| crystal | space group | case | method | remark | E(-1/0) - E_VBM [eV] | E_CBM - E(-1/0) [eV] |
|---|---|---|---|---|---|---|
| Ac3Si2S8I | C2/c, #15 | point defect N_S, 8f lattice site located at 0.15, 0.1, 0.85 | HSE | further charges may be stable | 0.65 | 3.36 |